Computed values

compound	space group	functional	remark	result
HfV₂O₆	Cm	r2SCAN+U and HSE06	signs depend on the cell's orientation	piezoelectric strain coefficient (d31) -3.9 pC/N; piezoelectric strain coefficient (d32) 1.7 pC/N; piezoelectric strain coefficient (d33) 6.7 pC/N; piezoelectric strain coefficient (d35) 9.2 pC/N
CuBSeS	Cc	r²SCAN	signs depend on the cell's orientation	piezoelectric strain coefficient (d31) 1.4 pC/N; piezoelectric strain coefficient (d32) -1.5 pC/N; piezoelectric strain coefficient (d33) 0.0 pC/N; piezoelectric strain coefficient (d35) 0.8 pC/N
Nb₂RuPtSn₂	I-42d	r²SCAN	signs depend on the cell's orientation	piezoelectric strain coefficient (d14) 14.1 pC/N; piezoelectric strain coefficient (d36) 16.3 pC/N
Sr2MgAs2	Cmc21	r2SCAN+rVV10 and r2SCAN	signs depend on the cell's orientation	piezoelectric strain coefficient (d15) -0.5 pC/N; piezoelectric strain coefficient (d24) -11.9 pC/N; piezoelectric strain coefficient (d31) 0.2 pC/N; piezoelectric strain coefficient (d32) -10.2 pC/N; piezoelectric strain coefficient (d33) 12.3 pC/N